First-principles data

G0W0@ωB97X-D3(BJ)//ωB97X-D3(BJ) run on gaseous FeOF2, name: difluorooxoiron (remark: not checked against measurements) finished: binding energy of occupied level 7 counted down from the HOMO, degenerate levels counted once = 14.9 eV, binding energy of occupied level 8 counted down from the HOMO, degenerate levels counted once = 15.3 eV, binding energy of occupied level 9 counted down from the HOMO, degenerate levels counted once = 15.5 eV, binding energy of occupied level 10 counted down from the HOMO, degenerate levels counted once = 15.6 eV, binding energy of occupied level 11 counted down from the HOMO, degenerate levels counted once = 16.1 eV, binding energy of occupied level 12 counted down from the HOMO, degenerate levels counted once = 16.8 eV
G0W0@ωB97X-D3(BJ)//ωB97X-D3(BJ) run on gaseous GeH3(OiPr), name: isopropoxygermane finished: binding energy of occupied level 7 counted down from the HOMO, degenerate levels counted once = 13.9 eV, binding energy of occupied level 8 counted down from the HOMO, degenerate levels counted once = 14.9 eV, binding energy of occupied level 9 counted down from the HOMO, degenerate levels counted once = 15.5 eV, binding energy of occupied level 10 counted down from the HOMO, degenerate levels counted once = 16.1 eV, binding energy of occupied level 11 counted down from the HOMO, degenerate levels counted once = 18.5 eV, binding energy of occupied level 12 counted down from the HOMO, degenerate levels counted once = 19.6 eV
G0W0@ωB97X-D3(BJ)//ωB97X-D3(BJ) run on gaseous POCl3, name: phosphoryl chloride finished: binding energy of occupied level 7 counted down from the HOMO, degenerate levels counted once = 16.7 eV, binding energy of occupied level 8 counted down from the HOMO, degenerate levels counted once = 19.9 eV
G0W0@ωB97X-D3(BJ)//ωB97X-D3(BJ) run on gaseous RhCp(CNMe), name: (cyclopentadienyl)(methyl isocyanide)rhodium (remark: not checked against measurements; a ground state's spin is unsure) finished: binding energy of occupied level 7 counted down from the HOMO, degenerate levels counted once = 8.4 eV, binding energy of occupied level 8 counted down from the HOMO, degenerate levels counted once = 8.8 eV, binding energy of occupied level 9 counted down from the HOMO, degenerate levels counted once = 9.5 eV, binding energy of occupied level 10 counted down from the HOMO, degenerate levels counted once = 10.0 eV, binding energy of occupied level 11 counted down from the HOMO, degenerate levels counted once = 12.3 eV, binding energy of occupied level 12 counted down from the HOMO, degenerate levels counted once = 12.6 eV
G0W0@ωB97X-D3(BJ)//ωB97X-D3(BJ) run on gaseous Ni(CO)3(PMe3), name: tricarbonyl(trimethylphosphine)nickel (remark: not checked against measurements) finished: binding energy of occupied level 7 counted down from the HOMO, degenerate levels counted once = 14.2 eV, binding energy of occupied level 8 counted down from the HOMO, degenerate levels counted once = 14.5 eV, binding energy of occupied level 9 counted down from the HOMO, degenerate levels counted once = 15.2 eV, binding energy of occupied level 10 counted down from the HOMO, degenerate levels counted once = 15.3 eV, binding energy of occupied level 11 counted down from the HOMO, degenerate levels counted once = 15.4 eV, binding energy of occupied level 12 counted down from the HOMO, degenerate levels counted once = 15.4 eV
G0W0@ωB97X-D3(BJ)//ωB97X-D3(BJ) run on gaseous CF3SH, name: trifluoromethanethiol finished: binding energy of occupied level 7 counted down from the HOMO, degenerate levels counted once = 17.3 eV, binding energy of occupied level 8 counted down from the HOMO, degenerate levels counted once = 19.4 eV
G0W0@ωB97X-D3(BJ)//ωB97X-D3(BJ) run on gaseous Zr(OMe)4(NCMe), name: (acetonitrile)tetramethoxozirconium (remark: not checked against measurements) finished: binding energy of occupied level 7 counted down from the HOMO, degenerate levels counted once = 14.3 eV, binding energy of occupied level 8 counted down from the HOMO, degenerate levels counted once = 14.5 eV, binding energy of occupied level 9 counted down from the HOMO, degenerate levels counted once = 14.6 eV, binding energy of occupied level 10 counted down from the HOMO, degenerate levels counted once = 14.8 eV, binding energy of occupied level 11 counted down from the HOMO, degenerate levels counted once = 14.8 eV, binding energy of occupied level 12 counted down from the HOMO, degenerate levels counted once = 15.5 eV
G0W0@ωB97X-D3(BJ)//ωB97X-D3(BJ) run on gaseous SiMe2(OSiH3), name: dimethyl(siloxo)silicon (remark: not checked against measurements) finished: binding energy of occupied level 7 counted down from the HOMO, degenerate levels counted once = 13.3 eV, binding energy of occupied level 8 counted down from the HOMO, degenerate levels counted once = 13.6 eV, binding energy of occupied level 9 counted down from the HOMO, degenerate levels counted once = 13.8 eV, binding energy of occupied level 10 counted down from the HOMO, degenerate levels counted once = 14.1 eV, binding energy of occupied level 11 counted down from the HOMO, degenerate levels counted once = 14.5 eV, binding energy of occupied level 12 counted down from the HOMO, degenerate levels counted once = 14.7 eV
G0W0@ωB97X-D3(BJ)//ωB97X-D3(BJ) run on gaseous NHMe, name: methylaminyl radical (remark: not checked against measurements) finished: binding energy of occupied level 7 counted down from the HOMO, degenerate levels counted once = 16.6 eV, binding energy of occupied level 8 counted down from the HOMO, degenerate levels counted once = 21.5 eV, binding energy of occupied level 9 counted down from the HOMO, degenerate levels counted once = 22.0 eV, binding energy of occupied level 10 counted down from the HOMO, degenerate levels counted once = 27.1 eV, binding energy of occupied level 11 counted down from the HOMO, degenerate levels counted once = 28.2 eV
G0W0@ωB97X-D3(BJ)//ωB97X-D3(BJ) run on gaseous Te(NMe2), name: (dimethylamido)tellurium (remark: not checked against measurements) finished: binding energy of occupied level 7 counted down from the HOMO, degenerate levels counted once = 12.4 eV, binding energy of occupied level 8 counted down from the HOMO, degenerate levels counted once = 13.7 eV, binding energy of occupied level 9 counted down from the HOMO, degenerate levels counted once = 14.3 eV, binding energy of occupied level 10 counted down from the HOMO, degenerate levels counted once = 15.6 eV, binding energy of occupied level 11 counted down from the HOMO, degenerate levels counted once = 15.7 eV, binding energy of occupied level 12 counted down from the HOMO, degenerate levels counted once = 15.9 eV
G0W0@ωB97X-D3(BJ)//ωB97X-D3(BJ) run on gaseous ZrH(vinyl)3, name: hydridotrivinylzirconium (remark: not checked against measurements) finished: binding energy of occupied level 7 counted down from the HOMO, degenerate levels counted once = 14.3 eV, binding energy of occupied level 8 counted down from the HOMO, degenerate levels counted once = 15.9 eV, binding energy of occupied level 9 counted down from the HOMO, degenerate levels counted once = 18.8 eV, binding energy of occupied level 10 counted down from the HOMO, degenerate levels counted once = 24.1 eV, binding energy of occupied level 11 counted down from the HOMO, degenerate levels counted once = 36.2 eV
G0W0@ωB97X-D3(BJ)//ωB97X-D3(BJ) run on gaseous CF3CHO, name: trifluoroacetaldehyde finished: binding energy of occupied level 7 counted down from the HOMO, degenerate levels counted once = 17.6 eV, binding energy of occupied level 8 counted down from the HOMO, degenerate levels counted once = 19.7 eV